{"compound": "gas-phase dissociative electron attachment e⁻ + TiCl3(Me-amd) → TiCl2(Me-amd) + Cl⁻", "system": "Me-amd: N,N'-dimethylacetamidinato", "method": "r2SCAN-D4//ωB97X-D3(BJ)", "remark": "not checked against measurements", "thermochemical onset at 0 K [eV]": 0.13}
{"compound": "the gas-phase ion-pair formation e⁻ + Cr(CO)5(NCMe) → Cr(CO)5⁻ + MeCN⁺ + e⁻", "system": "NCMe: acetonitrile", "method": "ωB97M-V//ωB97X-D3(BJ)", "remark": "not checked against measurements; the double hybrid and the other functionals disagree", "thermochemical onset at 0 K [eV]": 11.19}
{"compound": "gas-phase dissociative ionization e⁻ + Co(EtCp)(OH) → Co(OH) + EtCp⁺ + 2 e⁻", "method": "PBE0-D3(BJ)//ωB97X-D3(BJ)", "remark": "not checked against measurements; a ground state's spin is unsure", "thermochemical onset at 0 K [eV]": 11.26}
{"compound": "the gas-phase dissociative ionization e⁻ + FeCp(OH) → Fe(OH) + Cp⁺ + 2 e⁻", "method": "CCSD(T)//ωB97X-D3(BJ)", "remark": "not checked against measurements; a ground state's spin is unsure", "thermochemical onset at 0 K [eV]": 12.22}
{"compound": "gas-phase ion-pair formation e⁻ + CoCp(CO)(thf) → Co(CO)(thf)⁺ + Cp⁻ + e⁻", "system": "thf: tetrahydrofuran", "method": "r2SCAN-D4//ωB97X-D3(BJ)", "remark": "not checked against measurements; the double hybrid and the other functionals disagree; a ground state's spin is unsure", "thermochemical onset at 0 K [eV]": 7.18}
{"compound": "gas-phase dissociative ionization e⁻ + MoO2(NH2)(iPr-amd) → MoO(NH2)(iPr-amd)⁺ + O + 2 e⁻", "system": "iPr-amd: N,N'-diisopropylacetamidinato", "method": "B2GP-PLYP-D3(BJ)//ωB97X-D3(BJ)", "remark": "not checked against measurements", "thermochemical onset at 0 K [eV]": 11.80}
{"compound": "reaction Co(OAc)₃(g) + e⁻ → Co(OAc)₂⁺(g) + OAc⁻(g) + e⁻", "method": "ωB97M-V//ωB97X-D3(BJ)", "remark": "not checked against measurements", "thermochemical onset at 0 K [eV]": 7.84}
{"compound": "gas-phase dissociative electron attachment e⁻ + BMe2(acac) → BMe2 + acac⁻", "system": "acac: acetylacetonato", "method": "PBE0-D3(BJ)//ωB97X-D3(BJ)", "remark": "not checked against measurements", "thermochemical onset at 0 K [eV]": 2.80}
{"compound": "the gas-phase dissociative ionization e⁻ + ZrF4(CO) → ZrF3(CO)⁺ + F + 2 e⁻", "method": "CCSD(T)//ωB97X-D3(BJ)", "remark": "not checked against measurements", "thermochemical onset at 0 K [eV]": 13.67}
{"compound": "reaction Mn(CF₃)(CO)₅(g) + e⁻ → Mn(CO)₅(g) + CF₃⁻(g)", "method": "PBE0-D3(BJ)//ωB97X-D3(BJ)", "remark": "not checked against measurements", "thermochemical onset at 0 K [eV]": 0.68}
{"compound": "gas-phase dissociative ionization e⁻ + NbF5(NMe3) → NbF4(NMe3)⁺ + F + 2 e⁻", "method": "r2SCAN-D4//ωB97X-D3(BJ)", "remark": "not checked against measurements", "thermochemical onset at 0 K [eV]": 12.21}
{"compound": "TaF₃(NiPr₂) + F⁺ + 2e⁻ channel in the electron ionization of gas-phase TaF₄(NiPr₂)", "method": "r2SCAN-D4//ωB97X-D3(BJ)", "remark": "not checked against measurements", "thermochemical onset at 0 K [eV]": 23.62}
{"compound": "gas-phase electron-impact dissociative ionization Cr(C₂H₄)(CO)₄ + e⁻ → C₂H₄⁺ + Cr(CO)₄ + 2e⁻", "method": "ωB97M-V//ωB97X-D3(BJ)", "remark": "not checked against measurements", "thermochemical onset at 0 K [eV]": 11.56}
{"compound": "gas-phase dissociative ionization e⁻ + BH(tBu)2 → BH(tBu) + tBu⁺ + 2 e⁻", "method": "ωB97M-V//ωB97X-D3(BJ)", "remark": "not checked against measurements", "thermochemical onset at 0 K [eV]": 10.65}
{"compound": "gas-phase dissociative ionization e⁻ + AsH(OiPr)2 → AsH(OiPr)⁺ + OiPr + 2 e⁻", "method": "ωB97M-V//ωB97X-D3(BJ)", "remark": "not checked against measurements", "thermochemical onset at 0 K [eV]": 10.80}
{"compound": "gas-phase dissociative ionization e⁻ + Ru(NMe2)2 → Ru(NMe2) + NMe2⁺ (rearranged) + 2 e⁻", "method": "CCSD(T)//ωB97X-D3(BJ)", "remark": "not checked against measurements", "thermochemical onset at 0 K [eV]": 8.84}
{"compound": "gas-phase dissociative ionization e⁻ + Ge(MeCp)2 → Ge(MeCp) + MeCp⁺ + 2 e⁻", "method": "B2GP-PLYP-D3(BJ)//ωB97X-D3(BJ)", "remark": "not checked against measurements; a ground state's spin is unsure", "thermochemical onset at 0 K [eV]": 10.73}
{"compound": "gas-phase dissociative ionization e⁻ + SiF2(NHtBu) → SiF(NHtBu)⁺ + F + 2 e⁻", "method": "CCSD(T)//ωB97X-D3(BJ)", "remark": "not checked against measurements", "thermochemical onset at 0 K [eV]": 13.26}
{"compound": "gas-phase dissociative ionization e⁻ + BH(tBu)2 → B(tBu)2⁺ + H + 2 e⁻", "method": "ωB97M-V//ωB97X-D3(BJ)", "remark": "not checked against measurements", "thermochemical onset at 0 K [eV]": 9.81}
{"compound": "the gas-phase dissociative electron attachment e⁻ + SbCl2(NEtMe) → SbCl(NEtMe) + Cl⁻", "method": "r2SCAN-D4//ωB97X-D3(BJ)", "remark": "not checked against measurements", "thermochemical onset at 0 K [eV]": -0.06}
{"compound": "gas-phase dissociative ionization e⁻ + SnH(NMe2)2 → SnH(NMe2) + NMe2⁺ (rearranged) + 2 e⁻", "method": "CCSD(T)//ωB97X-D3(BJ)", "remark": "not checked against measurements", "thermochemical onset at 0 K [eV]": 6.74}
{"compound": "Mg(OH)(Me-amd) + e⁻ → Mg(OH) + Me-amd⁻ (gas-phase DEA)", "system": "Me-amd: N,N'-dimethylacetamidinato", "method": "CCSD(T)//ωB97X-D3(BJ)", "remark": "not checked against measurements", "thermochemical onset at 0 K [eV]": 2.67}
{"compound": "gas-phase dissociative electron attachment e⁻ + CrCpF → CrF⁻ + Cp", "method": "r2SCAN-D4//ωB97X-D3(BJ)", "remark": "not checked against measurements", "thermochemical onset at 0 K [eV]": 2.32}
{"compound": "gas-phase dissociative electron attachment e⁻ + Cr(C2Me2)(CO)4 → Cr(CO)4⁻ + MeC≡CMe", "system": "C2Me2: 2-butyne", "method": "r2SCAN-D4//ωB97X-D3(BJ)", "remark": "not checked against measurements", "thermochemical onset at 0 K [eV]": 0.17}
{"compound": "gas-phase dissociative ionization e⁻ + Se(OiPr)2 → Se(OiPr)⁺ + OiPr + 2 e⁻", "method": "PBE0-D3(BJ)//ωB97X-D3(BJ)", "remark": "not checked against measurements", "thermochemical onset at 0 K [eV]": 10.68}
{"compound": "the gas-phase ion-pair formation e⁻ + Ge(Me-amd)2 → Ge(Me-amd)⁺ + Me-amd⁻ + e⁻", "system": "Me-amd: N,N'-dimethylacetamidinato", "method": "r2SCAN-D4//ωB97X-D3(BJ)", "remark": "not checked against measurements", "thermochemical onset at 0 K [eV]": 7.15}
{"compound": "gas-phase dissociative electron attachment e⁻ + HfCl3(hmds) → HfCl2(hmds) + Cl⁻", "system": "hmds: bis(trimethylsilyl)amido", "method": "ωB97M-V//ωB97X-D3(BJ)", "remark": "not checked against measurements", "thermochemical onset at 0 K [eV]": 1.68}
{"compound": "gas-phase dissociative ionization e⁻ + Y(NHMe)3 → Y(NHMe)2⁺ + NHMe + 2 e⁻", "method": "B2GP-PLYP-D3(BJ)//ωB97X-D3(BJ)", "remark": "not checked against measurements", "thermochemical onset at 0 K [eV]": 9.08}
{"compound": "gas-phase dissociative ionization e⁻ + Zr(SiH3)(NMe2)3 → Zr(NMe2)3⁺ + SiH3 + 2 e⁻", "method": "PBE0-D3(BJ)//ωB97X-D3(BJ)", "remark": "not checked against measurements", "thermochemical onset at 0 K [eV]": 7.97}
{"compound": "the gas-phase dissociative electron attachment e⁻ + ZrPh(OMe)3 → ZrPh(OMe)2⁻ + OCH3", "method": "B2GP-PLYP-D3(BJ)//ωB97X-D3(BJ)", "remark": "not checked against measurements; a ground state's spin is unsure", "thermochemical onset at 0 K [eV]": 4.71}
{"compound": "the gas-phase dissociative electron attachment e⁻ + TeH(NiPr2) → Te(NiPr2)⁻ + H", "method": "B2GP-PLYP-D3(BJ)//ωB97X-D3(BJ)", "remark": "not checked against measurements", "thermochemical onset at 0 K [eV]": 0.89}
{"compound": "gas-phase dissociative electron attachment e⁻ + TeMePh → TePh + CH3⁻", "method": "r2SCAN-D4//ωB97X-D3(BJ)", "remark": "not checked against measurements", "thermochemical onset at 0 K [eV]": 2.10}